hydroxylated α-cristobalite SiO$_2$(101) (single silanols, 4.9 OH/nm²), band of the Si-O stretch of OH bonded to Si (mixed with the motion of the slab's own bonds; 2 modes per cell) at the reacting site before the step O-HfCl3* + iPrOH → O-HfCl2(OiPr)* + HCl (earlier: HfCl4 binds at O-H and loses Cl as HCl), simulation cell of 1.6 nm² by r2SCAN+rVV10 → average length of the bonds undergoing the stretching vibration 1.615 Å, longitudinal Cartesian force constant between the bonded atoms 28.7 eV/Å², relative contribution of the named vibration to the band 70 %